| Compound | Symmetry | Case | Functional | Remark | Result |
|---|---|---|---|---|---|
| GaAl2P3 | Cc, monoclinic | - | HSE06 | - | frequency of the highest optical mode at Γ calculated with the HSE06 hybrid functional, neglecting LO–TO splitting 448 cm-1; IR intensity of the strongest mode (HSE06) 730 km/mol per formula unit; volume-normalized sum of all IR mode intensities calculated with HSE06 22.14 km/mol per Å³; relative contribution of the most intense peak to the total infrared intensity at the HSE06 level 27 %; strongest IR-active phonon frequency from the HSE06 hybrid functional 442 cm-1 |
| Zn2Fe3GaO8 | R-3m, rhombohedral | - | derived from displacements and Berry phases for the dielectric response (r²SCAN+U) | - | lowest polar phonon frequency 170 cm-1 |
| Mg4VO5 | R-3m | temperature: 300, mass of: Mg, mass: 40.1 | Boltzmann equation in r²SCAN+U, with Mg's mass set to 40.1 | without scattering by spins | directionally averaged κL at 300 K from the r2SCAN+U phonon BTE with one element's mass altered 22.85 W/m-K; κL along the highest-κL direction with one element's mass modified (BTE, r²SCAN+U, 300 K) 23.61 W/m-K; smallest principal value of the lattice thermal conductivity tensor at 300 K from the Boltzmann transport equation with r²SCAN+U and a modified mass for one element 21.34 W/m-K; ratio of highest to lowest directional lattice thermal conductivity at 300 K from the Boltzmann transport equation with r2SCAN+U and a modified atomic mass for one element 1.11; directionally averaged lattice thermal conductivity of the isotopically pure crystal at 300 K from the Boltzmann transport equation using r²SCAN+U, with an altered atomic mass for one element 23.99 W/m-K; κL along a at 300 K (r2SCAN+U BTE, one element's mass changed) 23.61 W/m-K |
| half-Heusler LiAlSi | - | - | HSE06 | - | a-axis lattice thermal conductivity at 300 K (BTE, HSE06) 19.84 W/m-K; HSE06-BTE κl ∥ b at 300 K 19.84 W/m-K; c-axis lattice thermal conductivity at 300 K from the Boltzmann transport equation with HSE06 19.84 W/m-K; phonon MFP at 50% of cumulative κL at 300 K from the HSE06 Boltzmann transport equation 37.3 nm; direction-averaged LTC in the isotopically pure limit at 300 K (phonon BTE at the HSE06 level) 20.36 W/m-K; 4-phonon to total scattering rate ratio τ_4ph⁻¹/τ_tot⁻¹ for heat-carrying modes at 300 K (HSE06) 5.07 % |
| B3 MgS | - | temperature: 300, grain: 20, mass of: Mg, mass: 65.4 | Boltzmann equation in r²SCAN, with Mg's mass set to 65.4 | - | share of κ_lat due to interband phonon tunnelling at 300 K (r2SCAN, Boltzmann equation, mass substitution on one element) 0.54 %; four-phonon contribution to the total scattering rate of heat-carrying phonons at 300 K with one element's mass modified (BTE, r2SCAN) 13.4 %; phonon MFP at 50% κL accumulation at 300 K from the r2SCAN BTE with the atomic mass of one element modified 174.1 nm; a-axis lattice thermal conductivity κ_lat at 300 K with mass substitution on one element (r2SCAN, phonon BTE) 30.69 W/m-K; phonon thermal conductivity along the b axis at T = 300 K from r²SCAN Boltzmann transport calculations with the mass of one atomic species modified 30.69 W/m-K; κph ∥ c (300 K, phonon BTE, DFT-r2SCAN, modified mass for one element) 30.69 W/m-K |
| ScHf2N3 | C2/m | - | r2SCAN | - | phonon-limited resistivity at 300 K along the most conductive direction (r2SCAN) 13.37 μΩ cm; ratio of the largest to the smallest principal resistivity calculated with r2SCAN 1.10; phonon contribution to the resistivity at 77 K (Ziman formula, r2SCAN meta-GGA) 1.32 μΩ cm; phonon-limited (1/ρ)(dρ/dT) at T = 300 K from r2SCAN 0.446 % per K; Drude mean free time of electrons at 300 K from the r2SCAN functional 7.2 fs; r2SCAN plasma frequency 6.97 eV |
| YGa3N4 | Cm, monoclinic | temperature: 300, mass of: Ga, mass: 27.0 | Boltzmann equation in r²SCAN, with Ga's mass set to 27 | - | share of κ_lat due to interband phonon tunnelling at 300 K (r2SCAN, Boltzmann equation, mass substitution on one element) 0.00 %; four-phonon contribution to the total scattering rate of heat-carrying phonons at 300 K with one element's mass modified (BTE, r2SCAN) 2.0 %; phonon MFP at 50% κL accumulation at 300 K from the r2SCAN BTE with the atomic mass of one element modified 59.8 nm; a-axis lattice thermal conductivity κ_lat at 300 K with mass substitution on one element (r2SCAN, phonon BTE) 22.20 W/m-K; phonon thermal conductivity along the b axis at T = 300 K from r²SCAN Boltzmann transport calculations with the mass of one atomic species modified 40.66 W/m-K; κph ∥ c (300 K, phonon BTE, DFT-r2SCAN, modified mass for one element) 20.77 W/m-K |
| popovite (Cu5O2(AsO4)2) | - | - | Boltzmann equation in r²SCAN+U | without scattering by spins | ratio of maximum to minimum directional lattice thermal conductivity at 300 K from the Boltzmann transport equation with r2SCAN+U 2.73; lowest directional κL at 300 K (r2SCAN+U, phonon BTE) 1.52 W/m-K; r2SCAN+U BTE lattice thermal conductivity κ_lat at 300 K, averaged over x, y and z 2.84 W/m-K; r2SCAN+U direction-averaged lattice thermal conductivity κL for 50 nm grains at 300 K 1.9 W/m-K |
| scheelite-type ScVO4 | I41/a, tetragonal | (114) face | r2SCAN | - | specific surface energy 0.93 J m⁻² |
| Ba2Nb5O9 | P4/mmm, tetragonal | - | phonons alone in r²SCAN, at 300 K | - | r2SCAN electron mean free path at 300 K, including any spin-orbit correction 14.1 nm; ρph(300 K) from r2SCAN with any SOC correction 23.87 μΩ cm |
| Pd13Te2 | C2/m, monoclinic | - | r2SCAN | - | atomic volume 15.8 A^3/atom |
| Zr5N2 | C2/c | (21-1) surface | r2SCAN | - | specific surface energy 2.05 J m⁻² |